{"compound": "L12 AlPt3", "system": "r2SCAN structure", "method": "r²SCAN + SOC", "remark": "the lattice has imaginary phonons at 295 K in one or more functionals", "Sharvin conductance per unit area through the (001) plane [×10¹⁵ S/m²]": 0.662, "Sharvin conductance per unit area through the (110) plane [×10¹⁵ S/m²]": 0.625, "Sharvin conductance per unit area through the (111) plane [×10¹⁵ S/m²]": 0.657}
{"compound": "TaC", "space_group": "Fm-3m", "system": "Co migration by the vacancy mechanism, on Ta's site, paired with a vacancy of Ta", "method": "RPBE on r²SCAN geometries", "remark": "not checked against measurements; activation energies built on it missed their lab check", "barrier to long-range 3D migration [eV]": 3.91, "highest saddle-point energy for solute jumps, relative to the most stable solute–vacancy pair [eV]": 1.12}
{"compound": "a regular Al-O bond near the interface of Al2O3 on cation-terminated In0.5Ga0.5As(001)", "system": "1.3 Å into the amorphous Al2O3 from interface 1, the upper cation-terminated (001) face of In0.5Ga0.5As against Al2O3, total charge 0, reaction: among the atoms of Al-O + H2, a step that breaks Ga-O, O-Al, O-Al and H-H and forms Ga-H, In-O and O-H", "method": "RPBE", "remark": "one path at one site in one model; a more direct path may be much lower; not checked against measurements", "barrier height for the reverse reaction [eV]": 0.83}
{"compound": "formation of CH3SiH2SiH3 from SiH3CH3 and SiH2 via gas-phase insertion", "method": "ωB97X-D3(BJ)", "length of the reacting Si–H bond in the first reactant [Å]": 1.49, "Mayer bond order in reactant 1 of the Si–H bond involved in the reaction": 0.95, "atomic charge of Si in the first reactant from Hirshfeld population analysis [e]": 0.31}
{"compound": "cleavage of the Al–CH3CH(CH2)CH3 bond in adsorbed Al(CH3CH(CH2)CH3)(CH2CHCH2), yielding Al(CH2CHCH2)* + CH3CH(CH2)CH3*, on Al/Ni-terminated NiAl(110)", "method": "r²SCAN+rVV10//rev-vdW-DF2", "remark": "this method puts whole depositions too far uphill", "reaction energy with each species adsorbed separately [eV]": 0.49}
{"compound": "H-terminated Ge(100)-(2×1), one H per surface dimer atom", "system": "reaction Ge-H* + SiH4 → Ge-SiH3* + H2, 1.28 nm² cell", "method": "HSE06-D3(BJ)//r²SCAN+rVV10", "remark": "not checked against measurements; other bonds change too", "reaction energy before product desorption, relative to the separated reactants [eV]": -0.44, "reaction energy between isolated reactants and isolated products [eV]": -0.39, "desorption energy of the gaseous by-product [eV]": 0.05}
{"compound": "pristine (100)-oriented Si0.5Ge0.5 surface with p(2×2)-ordered asymmetric dimers", "system": "one impact of a neutral 50 eV Ar atom, incident at 75° from the normal, on a line that passes 1.98 Å from Ge at the top and 1.95 Å from Si 0.9 Å below the top, slab at 0 K, at the moment of the greatest force on the projectile", "method": "HSE06 on r²SCAN geometries", "remark": "not checked against measurements; one trajectory, not a mean", "potential energy relative to the slab at rest and the projectile at infinity [eV]": 4.21}
{"compound": "Al(CH3)ClF adsorbed on Al/Ir-terminated IrAl(110)", "method": "rev-vdW-DF2", "ΔZPE_ads [eV]": 0.02, "net Bader charge of the adsorbate [e]": -0.06, "work-function difference between the surface with and without the adsorbate, one adsorbate per 1.02 nm² [eV]": 0.00, "highest harmonic vibrational frequency of the adsorbate [1/cm]": 3017}
{"compound": "low-density amorphous InGaZnO4 (5.53 g/cm³)", "system": "O atom (bonded to 1 In and 2 Ga at 1.80 to 2.08 Å), defect-free, quenched sample 7", "method": "r²SCAN with semicore states", "remark": "such values missed their lab check; a learned potential made the glass", "¹⁷O C_Q [MHz]": 5.38}
{"compound": "NH2/NH-terminated a-Si3N4 after NH2 → Br exchange at 1.7 sites/nm² (rearranged structure)", "system": "reaction NH2(surface) + 1/2 Br2(g) → Br(surface) + 1/2 N2(g) + H2(g), 1.16 nm² cell", "method": "HSE06//r²SCAN+rVV10", "remark": "not checked against measurements; its edge-sharing tetrahedra may be unusually reactive; one patch of a glass that a learned potential made", "mean reaction energy between zero coverage and this coverage [eV]": 0.17}
{"compound": "isolated neutral Co–Tl diatomic system", "system": "lowest electronic state found, the interaction energy over the bare nuclei's repulsion", "method": "scalar-relativistic r²SCAN", "remark": "not checked against measurements; r2SCAN's free Co atom has a configuration that isn't the lowest in CCSD(T); lacks spin-orbit coupling, which matters here", "screening function φ(1.6 Å)": 0.000636, "screening function φ(1.8 Å)": 0.000231, "screening function φ(2 Å)": 2.4e-05, "screening function φ(2.2 Å)": -8.74e-05, "screening function φ(2.4 Å)": -0.000143}
{"compound": "bare Ta(110)", "system": "C atom (in C8H10O2Ru; bonded to 3 C and Ru; one of 2 alike) of the adsorbed product of the step Ru(dmbd)(CO)3 → Ru(dmbd)(CO)2* + CO* (dmbd = 2,3-dimethylbutadiene), coverage 0.81 per nm²", "method": "r²SCAN ΔSCF on r²SCAN+rVV10 geometries", "remark": "not checked against measurements; the product may have lower forms; a charge-transfer final state, so the main line may lie higher", "core-level C 1s binding-energy shift (relative to C bonded to 3 C and Ru in gaseous Ru(dmbd)(CO)3, after adding the adsorbate-free surface's work function) [eV]": -1.38, "final-state (screening) part of the C 1s shift (relative to C bonded to 3 C and Ru in gaseous Ru(dmbd)(CO)3, after adding the adsorbate-free surface's work function) [eV]": -2.07}
{"compound": "gaseous Mo(OH)2", "system": "name: dihydroxomolybdenum", "method": "ωB97M-V//ωB97X-D3(BJ)", "spin degeneracy of the electronic ground state": 5}
{"compound": "Zn/Hf co-substituted wurtzite GaN with cation-site fractions of 12.5% Zn and 12.5% Hf", "system": "stress-free, one quasi-random Ga36Zn6Hf6N48 cell", "method": "r²SCAN+rVV10", "mean Z* of Ga normal to the c axis [e]": 2.69, "average Born effective charge of Ga along the c axis [e]": 2.82, "mean Z* of Hf normal to the c axis [e]": 3.51, "average Born effective charge of Hf along the c axis [e]": 4.11, "mean Z* of Zn normal to the c axis [e]": 1.92, "average Born effective charge of Zn along the c axis [e]": 2.04}
{"compound": "S at the asymmetric Σ75 52.2° GB with planes (3 -4 0)/(2 -11 10) in face-centred cubic Cu", "system": "lowest arrangement found, 8.34 solute atoms per nm²", "method": "r2SCAN", "remark": "not checked against measurements; the solute changed the boundary's structure; a lower structure may exist", "mean solute segregation energy relative to the most stable bulk Cu site (negative for binding) [eV]": -1.22}
{"compound": "dried non-crystalline SiO2 with strained, surface-exposed Si and free OH at an areal density of 1.4 nm⁻²", "system": "N atom (bonded to H and 2 C) of intact adsorbed pyrrole, coverage 0.69 per nm²", "method": "PBEsol ΔSCF on r²SCAN+rVV10 geometries", "remark": "its lab check passed, but had no case like this; one small patch, and a learned potential made the glass; the surface is metastable, as it has a lower form", "N 1s core-level binding energy (CLBE, from the surface's pre-adsorption vacuum level, aligned to one measured peak) [eV]": 407.20}
{"compound": "amorphous GaZnO_x (Ga/Zn = 1/5)", "system": "Zn atom (bonded to 3 O; 3.78 Å from the defect) at interstitial H (charge +1; as a hydroxyl; nearest metals Zn at 2.4 Å, Zn at 2.6 Å, Zn at 2.6 Å, Zn at 3.0 Å and Ga at 3.0 Å)", "method": "r2SCAN", "remark": "such values missed their lab check; a learned potential made the glass", "⁶⁷Zn quadrupolar coupling constant C_Q [MHz]": 46.7, "asymmetry parameter η of the electric field gradient tensor": 0.65}
{"compound": "monoclinic P21/c ZrO2 co-doped with La (12.5%) and Ta (12.5%) on the cation sublattice", "system": "stress-free, one quasi-random Zr24La4Ta4O64 cell", "method": "LDA", "remark": "not checked against measurements", "mean electronic dielectric constant": 5.41}
{"compound": "reaction VI3(g) → VI2(g) + I(g)", "method": "r²SCAN-D4//ωB97X-D3(BJ)", "remark": "not checked against measurements", "bond dissociation energy at 0 K [eV]": 2.35}
{"compound": "gas-phase dissociative electron attachment e⁻ + SiMeI2 → SiMeI + I⁻", "method": "B2GP-PLYP-D3(BJ)//ωB97X-D3(BJ)", "remark": "not checked against measurements", "0 K thermochemical limit for the reaction [eV]": -0.90}
{"compound": "O vacancy near the interface of SiO2 on the polar faces of 4H-SiC", "system": "3.4 Å into the amorphous SiO2 from interface 1, the Si face, (0001), of 4H-SiC against SiO2, at a site bonded to 2 Si", "method": "HSE06", "remark": "one site in one model", "total spin moment in charge state +1 [μB]": 1, "shortest Si-Si distance across the vacancy in charge state +1 [Å]": 4.52, "Hirshfeld spin population of the most spin-polarized atom, Si, charge state +1 [μB]": 0.67}
{"compound": "wurtzite AlN containing 16.7 at.% yttrium relative to total cations", "system": "stress-free, one quasi-random Al40Y8N48 cell, uniform polarization reversal through the layered hexagonal structure", "method": "r²SCAN+rVV10", "V/N_cation at the transition state [Å3]": 21.86, "c/a ratio at the transition state": 1.288, "calculated bandgap energy (at the transition state) [eV]": 2.54}
{"compound": "baddeleyite-type hafnium oxide", "system": "sulfur at the oxygen position, charge +1, spin 1/2, on the O site with 3 Hf at a mean 2.08 Å, about C1 symmetry, nucleus: O with 4 Hf at 2.13 to 2.29 Å, 2.92 Å from the atom with the most spin", "method": "DD-PBE0 on HSE06 geometries", "remark": "this charge is never the stable one", "isotropic hyperfine interaction with the oxygen-17 nucleus [MHz]": -6.29, "A_dip(¹⁷O) (A∥ = A_iso + 2A_dip) [MHz]": -2.41, "e²qQ/h for ¹⁷O [MHz]": -0.90, "local spin population from Voronoi analysis [electrons]": 0.014}
{"compound": "TiO2:W (rutile, 2 W_Ti and 1 V_Ti in 8 formula units)", "system": "lowest arrangement found, stress-free, space group C2/m", "method": "r²SCAN+rVV10", "remark": "not checked against measurements; its symmetry isn't settled", "normalised weight w_O at the valence band edge": 0.96, "normalized projection of the CBM onto Ti atoms": 0.61, "normalized projection of the CBM onto W atoms": 0.32, "normalized projection of the CBM onto O atoms": 0.07}